Formula	Symmetry	Method	ΔE(VB1–VB2) [eV]
strontium bismuth vanadium oxide (Sr₃BiV₃O₁₂)	C2/m, #12	r2SCAN meta-GGA	0.01
lanthanum aluminum molybdenum oxide (LaAlMoO₆)	P312, #149	r2SCAN meta-GGA	0.09
pseudowollastonite-type BaGeO₃	C2/c, #15	r2SCAN meta-GGA	0.00
rubidium dysprosium magnesium telluride (RbDyMgTe₃)	Cmcm, #63	r²SCAN+rVV10	0.01
ordered Cs₂Te₀.₅Se₀.₅	P4/mmm, #123	r²SCAN+rVV10	0.00
ordered Ba₀.₅Sr₀.₅ZnOSe	P3m1, #156	r2SCAN meta-GGA	0.00
Hf₂ON₂	P2₁/c, #14	r2SCAN meta-GGA	0.28
sodium silver bismuth phosphide (Na₄Ag₂BiP)	Amm2, #38	r2SCAN meta-GGA	0.10
lithium tin nitride (Li₂SnN₂)	P3̄m1, #164	r2SCAN meta-GGA	0.00
Ca4SiP4	P42/nmc	r2SCAN meta-GGA	0.00
zinc chromium oxide (ZnCrO₄)	Cmcm, #63	r2SCAN meta-GGA	0.08
actinium aluminum fluoride (AcAlF₆)	R3̄m, #166	r2SCAN meta-GGA	0.49